{"compound": "hydroxylated α-cristobalite SiO₂(101) (single silanols, 4.9 OH/nm²)", "system": "surface O atom (bonded to Si, and to Mo of the adsorbate; 0.2 Å below the adsorbate-free surface's top heavy atom) beside the adsorbed product of the step O-MoCl4* + H2O → O-MoCl3(OH)* + HCl (earlier: MoCl5 binds at O-H and loses Cl as HCl), adsorbed at an areal density of 0.61/nm²", "method": "r2SCAN ΔSCF on r2SCAN+rVV10 geometries", "remark": "its lab check passed, but had no case like this; the product may have lower forms", "BE(O 1s) relative to E_vac of the surface prior to adsorption (single-line experimental calibration) [eV]": 538.33, "O 1s binding energy shift relative to the substrate peak [eV]": 0.35, "O 1s XPS shift due to initial-state effects, measured from the substrate's own peak [eV]": 1.56, "relaxation contribution to the O 1s chemical shift with respect to the substrate peak [eV]": -1.21}
{"compound": "clean (100)-oriented TiN surface", "system": "O atom (bonded to C, and to Ti of the surface; accepting an H bond from O) of intact adsorbed acetylacetone (enol), adsorbed at an areal density of 0.86/nm²", "method": "RPBE ΔSCF on r2SCAN+rVV10 geometries", "remark": "its lab check passed, but had no case like this", "Fermi-referenced O 1s XPS binding energy calibrated to a single measured peak [eV]": 531.28}
{"compound": "bare a-Al₂O₃", "system": "surface O atom (bonded to 2 Al; 0.9 Å below the surface's top heavy atom)", "method": "PBEsol ΔSCF on r2SCAN+rVV10 geometries", "remark": "one small patch, and a learned potential made the glass", "O 1s BE (vs. E_vac, one-point calibration to experiment) [eV]": 536.98, "O 1s binding energy shift relative to the substrate peak [eV]": 0.09}
{"compound": "pristine Cu(111)", "system": "O atom (bonded to C, and to Cu of the surface; accepting an H bond from O) of intact adsorbed hexafluoroacetylacetone (enol), adsorbed at an areal density of 1.14/nm²", "method": "RPBE ΔSCF on r2SCAN+rVV10 geometries", "remark": "its lab check passed, but had no case like this", "Fermi-referenced O 1s XPS binding energy calibrated to a single measured peak [eV]": 530.56}